Computed values

bare TiN(100) slab, reaction Ru(dmbd)(CO)3 → Ru(dmbd)(CO)2* + CO* (Ru(dmbd)(CO)3 = tricarbonyl(2,3-dimethylbutadiene)ruthenium), slab cell with a surface area of 1.16 nm²; optB88-vdW//r2SCAN+rVV10 (remark: r2SCAN+rVV10 missed its lab check on barriers); activation barrier from the adsorbed state: 0.68 eV; apparent activation energy relative to the separated reactants: -0.84 eV
the reaction SiCl2F* → SiCl2* + F* on Si-terminated tetragonal MoSi2(112); harmonic transition-state theory on optB88-vdW//rev-vdW-DF2 (remark: the same calculation in rev-vdW-DF2 missed its lab check on barriers; the saddle has no imaginary mode on a rigid slab); lg(k_fwd/s⁻¹) at 200 °C: 6.8; lg(k_fwd/s⁻¹) at 300 °C: 7.7; lg(k_fwd/s⁻¹) at 400 °C: 8.3; log10(k_rev/s⁻¹) at 300 °C, per site at unit coverages: 6.5
cubic CdS (F-43m), Na_Cd center, each chemical potential set to the energy per atom of the pure element; rev-vdW-DF2 with HSE06 band edges (remark: not checked against measurements); formation energy with the Fermi level at midgap: 0.29 eV; equilibrium charge state for a mid-gap Fermi level: -1 e
cubic CoSi (P213), C bound to the Si vacancy, C coordinated by 7 Co, vacancy formation energy included, referenced to diamond and elemental Si; r²SCAN (remark: not checked against measurements); heat of solution without zero-point correction: 4.06 eV
an isolated pair of neutral As and La atoms, lowest electronic state found, relative to the separate atoms; scalar-relativistic CCSD(T) (remark: not checked against measurements); interatomic potential energy U(r) at r = 0.4 Å: 5058.4 eV; interatomic potential energy U(r) at r = 0.45 Å: 3562.4 eV; interatomic potential energy U(r) at r = 0.5 Å: 2598.8 eV; interatomic potential energy U(r) at r = 0.6 Å: 1482.8 eV; interatomic potential energy U(r) at r = 0.7 Å: 889.6 eV; interatomic potential energy U(r) at r = 0.8 Å: 535.7 eV
InGaZnO4 (amorphous), Zn atom (bonded to 4 O; 3.44 Å from the defect) at interstitial H (charge -1; as H on metal; nearest metals Zn at 1.6 Å, Zn at 1.7 Å, Zn at 3.0 Å, Ga at 3.1 Å and Zn at 3.2 Å); r²SCAN (remark: not checked against measurements; a learned potential made the glass; usually not the lowest form at this charge; without the cell's charged background, about 0.2 eV higher per unit of positive charge; with the core hole its sign may differ); initial-state Zn 1s binding energy relative to the average for zinc in the defect-free film: 0.32 eV; Zn 1s BE shift (initial state only, same atom, defective minus pristine): 0.06 eV
subsurface H interstitial in Ir(100), areal hydrogen concentration 1.7 nm⁻², lowest-energy configuration with the atom 2.15–4.3 Å below the surface; rev-vdW-DF2 (remark: this method missed its lab check on pure metals; the real surface reconstructs, unlike this one; reference state: not fully relaxed); relative energy vs. surface H: 1.60 eV
hydroxylated monoclinic ZrO2(-111) facet bearing 4.5 bridging OH groups per square nanometer, butylphosphonic acid adsorbed, cell footprint 1.33 nm², gas pressure set to 10 Pa; transition-state theory on optB88-vdW//r2SCAN+rVV10 (remark: not checked against measurements; includes a rearrangement of the surface); log₁₀ of the equilibrium fractional surface coverage of the undissociated molecule at 250 °C, reactions excluded: 0.0
the reaction HF* → F* + H* on Mo(110) precovered with 10.7 O per nm², 1.12 nm² cell; harmonic transition-state theory on r2SCAN+rVV10//rev-vdW-DF2 (remark: the same calculation in rev-vdW-DF2 missed its lab check on clean surfaces' barriers; the layer rearranges into a lower form than its reference; the layer has a lower arrangement that the search missed); log10(k_rev/s⁻¹) at 300 °C, per site at unit coverages: -4.5
gas-phase dissociation SiF(NHMe) → Si(NHMe) + F; r2SCAN-D4//ωB97X-D3(BJ) (remark: not checked against measurements); bond cleavage energy at 0 K: 6.20 eV
the gas-phase dissociative electron attachment e⁻ + SiOF(OH) → SiOF⁻ + OH; CCSD(T)//ωB97X-D3(BJ) (remark: not checked against measurements); minimum energy thermochemically required for the reaction at 0 K: 2.41 eV
diamond cubic Si (Fd-3m), Al on Si's site next to B on Si's site, charge -1, spin 1/2, about C3v symmetry, nucleus: Si with 1 B at 2.04 Å and 3 Si at 2.39 to 2.40 Å, 2.04 Å from the atom with the most spin, mean of 3 alike; r2SCAN on HSE06 geometries (remark: probably depends on the cell's size); spin density integrated over the atom's Voronoi cell: 0.011 electrons
gaseous In(SiCl3)Cl2⁺, doublet, cation of: dichloro(trichlorosilyl)indium; ωB97X-D3(BJ); zero-point vibrational energy (ZPVE): 0.232 eV; lowest harmonic vibrational wavenumber: 11 cm-1; ω_max (harmonic): 704 cm-1
gas-phase dissociative electron attachment e⁻ + B(NMe2) → B⁻ + NMe2; ωB97M-V//ωB97X-D3(BJ) (remark: not checked against measurements); minimum energy thermochemically required for the reaction at 0 K: 4.93 eV
monoclinic Ga2O3, F_O–Li_Ga pair, lowest-energy configuration for each charge state; r²SCAN (remark: the supercell may bias an open shell's anisotropy; not checked against measurements); slope of the defect formation energy versus biaxial strain in the (001) plane (tensile positive) for charge state 0: -52 meV/%; strain derivative of the defect formation energy under uniaxial tension along [100], charge state 0: -32 meV/%
SiH3(OH)(ads) on clean Cu(111), coverage 1.14 per nm², reacted: split into SiOH3 (on Cu) and H (on Cu), 1 Si-H bond opened; vdW-DF2 (remark: the same calculation in r2SCAN+rVV10 missed its lab check; other products may be lower); energy of reactive adsorption from the gas phase, negative for exothermic adsorption: 0.19 eV
RP Sr2ZrO4, P42/ncm symmetry, relaxed to zero stress, a ≤ b along the ideal RP parent axes; DFT-LDA (remark: not checked against measurements); mean angle subtended at a shared anion by adjacent octahedral cations: 169.2 °
wurtzite AlN alloyed with In at 4.17% of the cation sites, cell and ions relaxed to zero stress, single Al46In2N48 SQS cell; r2SCAN+rVV10; theoretical density: 3.512 g/cm³; effective polar optical phonon frequency in the plane normal to c: 667 cm-1; ω_eff,∥ of the polar phonons (∥ c): 613 cm-1
Si nitride Si-N bond cleavage by F⁻ (Si(NH2)(OH)2-NH2 cluster, water as solvent), associative attack at 1 molar etchant, with 3 more water molecules included explicitly; DLPNO-CCSD(T)/CBS//B3LYP-D4 plus ωB97M-V/SMD solvation (remark: this method missed its lab check; ωB97M-V's Si-N barriers are far below those from measured etch rates); Gibbs free energy of activation ΔG‡ at 25 °C for the greatest climb from the reactants or any previously reached minimum: 63.8 kJ mol⁻¹; log10 of the Eyring rate constant per bond (s⁻¹) at 25 °C and 1 M etchant: 1.6
hydroxylated α-Al2O3(0001), with 15.3 bridging OH per nm², Si atom (in SiH3; bonded to 3 H, and to O of the surface) of the adsorbed product of the step O-H* + Si2H6 → O-SiH3* + SiH4, coverage 0.73 per nm²; HSE06 ΔSCF on r2SCAN+rVV10 geometries (remark: not checked against measurements; the product may have lower forms); Si 2p3/2 core-level shift (CLS) from the line of Si with bonds to 3 H and to Si in gas-phase Si2H6: -0.99 eV
180° DW on (21-30) in wurtzite-type GaN, stepped IDB* (a kink each 2½ cells), propagating through movement of those kinks, under -3% c-plane biaxial strain; HSE06 on r2SCAN+rVV10 geometries (remark: not checked against measurements); domain wall energy: 419 mJ/m²; E_a for one-step motion of the whole domain wall, per unit area: 267.4 mJ/m²
cubic CoAl (Pm-3m), free-standing [111] nanowire (d = 0.84 nm), 24 atoms/cell, cell formula Al12Co12, 300 K, I ∥ wire axis; RPBE on rescaled PBEsol geometries (remark: not checked against measurements); ballistic conductance G with a rigid -0.2 eV shift of the Fermi level: 5.77 G₀; ballistic conductance G with a rigid -0.1 eV shift of the Fermi level: 6.39 G₀; ballistic conductance G with a rigid +0.1 eV shift of the Fermi level: 4.66 G₀; ballistic conductance G with a rigid +0.2 eV shift of the Fermi level: 5.71 G₀
thermal ALD of ruthenium films on Ru(0001) from Ru3(CO)12, with (CH3)3CNH2 as the second reactant, doses: 10 Pa for 2 s then 100 Pa for 10 s, with 5 s purges; a mean-field microkinetic model on r2SCAN+rVV10//rev-vdW-DF2 (worse than guessing on published processes) (remark: this model missed its lab check; the model has no sink for the precursor's carbon, so any that stays limits growth; no growth of Ru, with solid C favoured; that may be false, as this functional puts deposition too far uphill); net number of Ru atoms deposited per unit area per cycle at 100 °C: 0.15 atoms/nm²
F on O's site in amorphous In-Ga oxide (In:Ga = 1:2), charge -1, as a fluoride ion, with two electrons trapped near it, with F bonded to Ga at 1.86 Å, In at 2.55 Å; r²SCAN (remark: a learned potential made the glass); highest harmonic LVM wavenumber of the defect in a rigid host: 441 cm-1; Bader charge q_Bader of that F: -0.82 e
Al0.25Ga0.75N(0001) surface with spectator H adatoms away from the reaction site, reaction NH2* + H* → NH3(g) (recombinative desorption) at two neighbouring top atoms (Ga-NH2 and Ga-H), 75% H coverage of the top-layer atoms, lateral cell area 1.04 nm²; rev-vdW-DF2//r2SCAN+rVV10 (remark: not checked against measurements; one random arrangement of the alloy; the surface rearranged as it relaxed); ΔE_rxn (separated products): 2.69 eV; reaction energy to the adsorbed products, before desorption: 0.89 eV; desorption energy of the volatile product: 1.79 eV
In-Ga-Zn oxide (amorphous, 3:2:1 metal atomic ratio), Ga atom (bonded to 5 O; to 4 O without the defect; 2.51 Å from the defect) at interstitial H (charge -1; as a hydroxyl; nearest metals Zn at 2.5 Å, Ga at 2.5 Å, In at 2.7 Å, In at 2.8 Å and Ga at 3.0 Å); r²SCAN (remark: such values missed their lab check; a learned potential made the glass; metals trap two of the electrons, and in HSE06 such forms are almost never as stable as charge +1); nuclear quadrupole coupling constant C_Q of ⁷¹Ga: -17.3 MHz; quadrupole asymmetry parameter η: 0.34
methyl-terminated OSG (SiCOH) with Me/Si ≈ 0.67 (Si27C18O45H54 cell), one H2O molecule, single-cell bottleneck, center-to-nearest-atom distance 2 Å in the pristine glass, closest gas–glass approach 2.08 Å between H and H; r2SCAN on r2SCAN+rVV10 geometries (remark: not checked against measurements; the glass is a bond-switching model; a lower path may be missing); energy barrier for permeation from the gas phase to the highest saddle point on the most favourable path through the glass: 0.06 eV; E_a for diffusion (highest transition state on the easiest route through the glass vs. the most stable site): 0.49 eV
In-Ga-Zn oxide (amorphous, 10:1:1 metal atomic ratio), In atom (neighbours O at 2.09, 2.12, 2.15, 2.23 and 2.34 Å; H at 1.86 Å; nearest metal In at 3.19 Å; 1.86 Å from the defect) at interstitial H (charge -1; as H on metal; nearest metals In at 1.9 Å, In at 2.2 Å, In at 2.5 Å, In at 3.4 Å and In at 3.6 Å); r2SCAN ΔSCF (remark: not checked against measurements; a learned potential made the glass; usually not the lowest form at this charge; includes a lasting rearrangement of the glass; without the cell's charged background, about 0.2 eV higher per unit of positive charge); In 3d XPS binding energy shift vs. the mean over In atoms in the defect-free film: -0.57 eV
amorphous Si3N4 with 4.3 NH2 and 4.3 NH per nm², RuO4 adsorbed on a full inhibitor layer of 2,2,6,6-tetramethyl-3,5-heptanedione (enol) (bound by Hthd + NH2* → C11H19O2* + NH3; 1.7 per nm²), less one molecule per cell,, 1.16 nm² cell; r2SCAN+rVV10 (remark: one patch of a glass that a learned potential made; the reference layer relaxed to a lower form; the slab has a lower form); closest approach of the molecule's O to any surface Si atom: 3.13 Å; elevation of the precursor's Ru above the highest non-hydrogen atom of the undisturbed layer: -2.9 Å; adsorbate net charge from Bader analysis: -0.28 e
clean c-TaN(100) substrate, distorted, after O3 adsorption, molecularly adsorbed at 0.65 per nm²; r2SCAN+rVV10 (remark: the thin slab distorts; the surface is metastable, as it has a lower form; at best metastable, as a reacted form is lower in r2SCAN+rVV10); shortest interfacial O-Ta bond, adsorbate O to substrate Ta: 1.94 Å; largest change in O-O bond length on adsorption: 0.196 Å
unsupported (111) nanosheet comprising 5 cationic layers of orthorhombic Pca21-Hf0.5Zr0.5O2, polar axis c, Hf and Zr in alternate planes, with 1 × (O²⁻ added on the positive face and O²⁻ taken off on the negative face) per 45 Å² cell; one-shot HSE06 on r2SCAN+rVV10 orbitals and geometries (remark: not checked against measurements); parent-crystal ΔE vs. bulk monoclinic (P21/c): 66.1 meV per cation
[Hf(CHO2)(OH)3(H2O)2] species in an aqueous medium, distorted octahedral, singlet, ligand bound by 1 carboxyl O; ligand, in any protonation state: formate; ωB97M-V/SMD//B3LYP-D4 with no outer waters; HOMO level: -10.656 eV; LUMO energy (may be a diffuse state): 0.674 eV; solvation energy from a continuum solvent model: -161.8 kJ mol⁻¹; total dipole μ_tot: 10.94 D